According to DFT (r2SCAN), the 197Au Mössbauer spectrum of In$_4$Au$_2$Mg$_5$ (Pbam, orthorhombic) has a quadrupole splitting (Au) of -1.25 mm/s, a field gradient Vzz (Au) of -10.4 ×10²¹ V/m² and a field gradient's asymmetry (Au) of 0.94. According to DFT (r2SCAN), the 197Au Mössbauer spectrum of Au$_2$RuLa$_8$C (P-1, triclinic) has a quadrupole splitting (Au) of -1.16 mm/s, a field gradient Vzz (Au) of -11.0 ×10²¹ V/m² and a field gradient's asymmetry (Au) of 0.03. At the DFT (r2SCAN) level, the 197Au Mössbauer spectrum of AuSb$_2$O$_6$ (P4$_2$/mnm, tetragonal) shows a quadrupole splitting (Au) of 3.26 mm/s, a field gradient Vzz (Au) of 30.6 ×10²¹ V/m² and a field gradient's asymmetry (Au) of 0.18. According to DFT (r2SCAN), the 193Ir Mössbauer spectrum of ZnPtIrZr (I-4m2, tetragonal) has a quadrupole splitting (Ir) of 1.15 mm/s, a field gradient Vzz (Ir) of 7.49 ×10²¹ V/m² and a field gradient's asymmetry (Ir) of 0.00. At the DFT (r2SCAN) level, the 193Ir Mössbauer spectrum of Ti2Mn2CoIrGe2 (P-4m2) shows a quadrupole splitting (Ir) of 0.29 mm/s, a field gradient Vzz (Ir) of 1.86 ×10²¹ V/m² and a field gradient's asymmetry (Ir) of 0.00. According to DFT (r2SCAN), the 197Au Mössbauer spectrum of Ga$_2$AuCa (Cmcm, orthorhombic) has a quadrupole splitting (Au) of -0.91 mm/s, a field gradient Vzz (Au) of -8.34 ×10²¹ V/m² and a field gradient's asymmetry (Au) of 0.43. At the r2SCAN+rVV10 level, the 197Au Mössbauer spectrum of Au$_2$YBaSb$_2$ (P-3m1, trigonal) shows a quadrupole splitting (Au) of 2.73 mm/s, a field gradient Vzz (Au) of 25.7 ×10²¹ V/m² and a field gradient's asymmetry (Au) of 0.00. According to DFT (r2SCAN), the 197Au Mössbauer spectrum of La6RhAu2C (P21/c) has a quadrupole splitting (Au) of -1.69 mm/s, a field gradient Vzz (Au) of -14.5 ×10²¹ V/m² and a field gradient's asymmetry (Au) of 0.80. At the DFT (r2SCAN) level, the 197Au Mössbauer spectrum of AuPt$_2$Sc (I-4m2, tetragonal) shows a quadrupole splitting (Au) of 1.50 mm/s, a field gradient Vzz (Au) of 14.2 ×10²¹ V/m² and a field gradient's asymmetry (Au) of 0.00. According to DFT (r2SCAN), the 197Au Mössbauer spectrum of AuAg$_5$Pd$_6$ (Cmmm, orthorhombic) has a quadrupole splitting (Au) of -0.47 mm/s, a field gradient Vzz (Au) of -4.41 ×10²¹ V/m² and a field gradient's asymmetry (Au) of 0.13. At the DFT (r2SCAN) level, the 197Au Mössbauer spectrum of Zn$_6$Au$_2$Ba (P4/mmm, tetragonal) shows a quadrupole splitting (Au) of -1.13 mm/s, a field gradient Vzz (Au) of -10.6 ×10²¹ V/m² and a field gradient's asymmetry (Au) of 0.00. According to DFT (r2SCAN), the 197Au Mössbauer spectrum of Zn$_6$Au$_2$Ti (C2/m, monoclinic) has a quadrupole splitting (Au) of 1.87 mm/s, a field gradient Vzz (Au) of 17.5 ×10²¹ V/m² and a field gradient's asymmetry (Au) of 0.19. At the DFT (r2SCAN) level, the 193Ir Mössbauer spectrum of IrMnP (Pnma, orthorhombic) shows a quadrupole splitting (Ir) of -1.30 mm/s, a field gradient Vzz (Ir) of -8.43 ×10²¹ V/m² and a field gradient's asymmetry (Ir) of 0.14. According to DFT (r2SCAN), the 193Ir Mössbauer spectrum of IrBaO$_2$ (Cmcm, orthorhombic) has a quadrupole splitting (Ir) of 1.74 mm/s, a field gradient Vzz (Ir) of 10.4 ×10²¹ V/m² and a field gradient's asymmetry (Ir) of 0.72. At the DFT (r2SCAN) level, the 197Au Mössbauer spectrum of SnAuSc$_2$ (I4/mmm, tetragonal) shows a quadrupole splitting (Au) of -1.99 mm/s, a field gradient Vzz (Au) of -18.8 ×10²¹ V/m² and a field gradient's asymmetry (Au) of 0.00. According to DFT (r2SCAN), the 193Ir Mössbauer spectrum of IrHf$_4$As (P4/mcc, tetragonal) has a quadrupole splitting (Ir) of -3.22 mm/s, a field gradient Vzz (Ir) of -20.9 ×10²¹ V/m² and a field gradient's asymmetry (Ir) of 0.00. At the r2SCAN+rVV10 level, the 197Au Mössbauer spectrum of AuRbGeS$_3$ (C2/m, monoclinic) shows a quadrupole splitting (Au) of -6.10 mm/s, a field gradient Vzz (Au) of -57.5 ×10²¹ V/m² and a field gradient's asymmetry (Au) of 0.02. At the DFT (r2SCAN) level, the 193Ir Mössbauer spectrum of Ir$_3$RuLa$_2$ (P6$_3$/mmc, hexagonal) shows a quadrupole splitting (Ir) of -3.83 mm/s, a field gradient Vzz (Ir) of -24.7 ×10²¹ V/m² and a field gradient's asymmetry (Ir) of 0.20. At the DFT (r2SCAN) level, the 193Ir Mössbauer spectrum of Al$_9$Ir$_2$ (P2$_1$/c, monoclinic) shows a quadrupole splitting (Ir) of 0.93 mm/s, a field gradient Vzz (Ir) of 5.61 ×10²¹ V/m² and a field gradient's asymmetry (Ir) of 0.71. According to DFT (r2SCAN), the 193Ir Mössbauer spectrum of Pd$_2$IrZr$_3$ (Cmmm, orthorhombic) has a quadrupole splitting (Ir) of 0.43 mm/s, a field gradient Vzz (Ir) of 2.62 ×10²¹ V/m² and a field gradient's asymmetry (Ir) of 0.67. According to r2SCAN+rVV10, the 197Au Mössbauer spectrum of Au$_3$Pr$_3$Sb$_4$ (I-43d, cubic) has a quadrupole splitting (Au) of -0.11 mm/s, a field gradient Vzz (Au) of -1.01 ×10²¹ V/m² and a field gradient's asymmetry (Au) of 0.00. According to DFT (r2SCAN), the 197Au Mössbauer spectrum of AuAgHf (P4/mmm, tetragonal) has a quadrupole splitting (Au) of -0.30 mm/s, a field gradient Vzz (Au) of -2.82 ×10²¹ V/m² and a field gradient's asymmetry (Au) of 0.00. At the DFT (r2SCAN) level, the 197Au Mössbauer spectrum of Zr6NiAu2 (P-62m) shows a quadrupole splitting (Au) of 3.48 mm/s, a field gradient Vzz (Au) of 32.8 ×10²¹ V/m² and a field gradient's asymmetry (Au) of 0.00. At the DFT (r2SCAN) level, the 197Au Mössbauer spectrum of In$_3$AuPd$_2$Mg$_3$ (P-62m, hexagonal) shows a quadrupole splitting (Au) of 2.05 mm/s, a field gradient Vzz (Au) of 19.4 ×10²¹ V/m² and a field gradient's asymmetry (Au) of 0.00.